First-principles data

We ran r2SCAN+rVV10 on the reaction N-H* + AlMe2(OiPr) → N-AlMe(OiPr)* + CH4 (first ligand exchange) on α-cristobalite SiO2(101) at a coverage of 4.9 NH2 nm⁻² (lateral cell area of 1.63 nm²) (remark: the surface is metastable, as it has a lower form) and found that its ZPE contribution to the surface reaction barrier Ea, referenced to the adsorbed reactant is -0.07 eV, its ZPE(TS) − ZPE(separated reactants) is -0.03 eV, its ZPE shift of the initial-state adsorption energy (before reaction) is 0.04 eV and its ZPE correction to the reaction energy, separated reactants → separated products is 0.03 eV.
We ran r2SCAN+rVV10 on the etch step (*Si)2SiCl2 → the surface without it + SiCl2(g) (SiCl2 leaving; once the site has reacted with 1 Cl2) on Cl-terminated Si(100)-(2×1), one Cl per dimer atom (A = 1.18 nm² per surface cell) (remark: includes the strain of a crowded layer) and found that its ΔZPE of the barrier is -0.07 eV and its ZPE correction to ΔEr to the separated products is -0.10 eV.
We ran r2SCAN+rVV10 on the etch step CH3Cl(g) → CH3 (on 1 Ge) + Cl (on 1 Ge) (CH3Cl breaking its C-Cl bond) on adsorbate-free Ge(100)-p(2×2), buckled dimers (A = 1.28 nm² per surface cell) and found that its zero-point energy contribution to the activation energy from the adsorbed state is -0.04 eV, its ΔZPE of the transition state relative to the separated reactants is -0.01 eV, its zero-point energy change upon adsorption prior to reaction is 0.03 eV and its ZPE correction to the reaction energy (separated reactants → product) is 0.00 eV.
When the etch step (*Ge)(*GeCl)(*Si)SiCl + HCl(g) → (*Ge)(*Si)SiCl2 + *GeHCl (HCl breaking the Si-Ge dimer bond) on Si0.5Ge0.5(100)-(2×1), with one Cl on each dimer atom (1.22 nm² cell) is calculated with r2SCAN+rVV10 (remark: one random arrangement of the alloy), the zero-point energy contribution to the activation energy from the adsorbed state is -0.07 eV, the ΔZPE of the transition state relative to the separated reactants is -0.04 eV, the zero-point energy change upon adsorption prior to reaction is 0.03 eV and the ZPE correction to the reaction energy (separated reactants → product) is 0.06 eV.
When the etch step *TiCl + *Cl → TiCl2(g) (the Ti is an adatom, and takes Cl from the terrace) on (0001) surface of titanium carrying 5.1 Cl per nm² on the terrace (A = 1.19 nm² per surface cell) is calculated with r2SCAN+rVV10 (remark: r2SCAN+rVV10's magnetism here may be an artefact; the saddle may be that of another motion), the ΔZPE of the barrier is 0.00 eV.
We ran r2SCAN+rVV10 on the ligand transfer F* + AlCl(CH3)2 → Cl* + AlF(CH3)2, which hands Cl to a top Hf atom (originally bonded to 5 F and 3 O; already with 1 Cl in place of as many F) on fluorinated (-111)-oriented slab of monoclinic HfO2 with 18.3 × 10¹⁴ fluorine atoms per cm² (A = 1.31 nm² per surface cell) (remark: the starting surface has a lower form; the surface is metastable, as it has a lower form) and found that its zero-point energy contribution to the activation energy from the adsorbed state is 0.00 eV, its ΔZPE of the transition state relative to the separated reactants is 0.06 eV and its zero-point energy change upon adsorption prior to reaction is 0.06 eV.
We ran r2SCAN+rVV10 on the reaction NH3(g) → NH2* + H* (dissociative adsorption) at two neighbouring atoms of a step's edge (bare C and bare C) on otherwise hydrogen-covered (0001) face of 4H-SiC with bilayer steps (lateral cell area of 2.62 nm²) and found that its ZPE contribution to the surface reaction barrier Ea, referenced to the adsorbed reactant is -0.14 eV, its ZPE(TS) − ZPE(separated reactants) is 0.06 eV, its ZPE shift of the initial-state adsorption energy (before reaction) is 0.20 eV and its ZPE correction to the reaction energy, separated reactants → product is 0.14 eV.
We ran r2SCAN+rVV10 on the ligand transfer F* + Sn(acac)2 → acac* + SnF(acac), which hands acac to a top In atom (originally bonded to 3 O and 3 F) on fluorinated bixbyite In2O3(111), with 3.4 F per nm² (1.78 nm² cell) and found that its zero-point energy contribution to the activation energy from the adsorbed state is -0.02 eV, its ΔZPE of the transition state relative to the separated reactants is -0.01 eV and its zero-point energy change upon adsorption prior to reaction is 0.01 eV.